{"formula": "P4/mmm K2PdCl4(111) on P4/nmm BiOBr(001)", "xc": "r²SCAN+rVV10 with HSE06 band edges", "remark": "this method missed its lab check", "conduction band step from BiOBr to K2PdCl4 [eV]": 1.04}